Compound, Symmetry, Case, Functional, Remark, Result
ordered PdGe₀.₅Si₀.₅, P2₁, -, r²SCAN, doubtful: it includes the strain energy of another functional's geometry, energy of formation -0.30 eV per atom
ordered Hf₀.₅Ti₀.₅Si (100) surface, Pmn2₁, 3.7 Å thick, PBE, -, work function 4.14 eV
Ga₄AlP₂As₃, R3m, -, PBE, -, hole mass (harmonic mean over directions) 0.179 m_e
B2 AlCo, -, -, PBE, doubtful: the cell and its end members may not have kept one structure, energy of mixing from Al and Co in the Fm-3m structure -593.3 meV/atom
ordered W₀.₂₅Mo₀.₇₅Se₂, P6̄m2, "neutral Se vacancy (V_Se) (site 1 of 4), 36-atom supercell", HSE06@PBE, -, computed widest gap near the Fermi level 1.237 eV; computed gap between filled and empty levels 1.237 eV
NiNb2S5, Cmcm, "sheet, 1 layer", PBE+D3(BJ), -, mean distance to the nearest neighbour 2.337 Å; height between the outermost atoms 4.068 Å; lattice constant a 3.358 Å; lattice constant b 15.02 Å
rock salt niobium carbide (110) surface, -, 6.3 Å thick, PBEsol, -, density of states within about 0.2 eV of the Fermi level 0.409 states/eV per atom
nickel monoaluminide (NiAl), R3̄m, -, LDA, -, density of states within about 0.2 eV of the Fermi level 0.405 states/eV per atom; mean Fermi velocity 6.285 10⁵ m/s
HfTiS2Se2, Pm, "sheet, 1 layer", PBE+D3(BJ), doubtful, density of states within about 0.2 eV of the Fermi level 0.092 states/eV per atom
ZrTaCN, R3m, "neutral interstitial H (Hᵢ), 28-site supercell, all Δμ = 0 relative to the elemental phases", vdW-DF2, doubtful: it includes the strain energy of another functional's geometry, defect formation energy 1.86 eV
CoPd (112̄0) surface, P6̄m2, 8.0 Å thick, r²SCAN, -, density of states within about 0.2 eV of the Fermi level 0.847 states/eV per atom; spin polarisation near the Fermi level -72.43 %; largest spin moment on one atom 2.234 μB
2H-tungsten ditelluride, P6₃/mmc, "freestanding sheet, 1 monolayer", r²SCAN+rVV10, -, cleavage energy 0.37 J/m²